Calculated properties

With r²SCAN, we obtain for a C-for-Si substitution paired with an Al-for-Si substitution in α-quartz silicon dioxide (P3221) (charge -1, atom: C with 4 O at 1.32 to 1.43 Å, part of the defect) a C Bader charge q (ground state) of 2.30 e.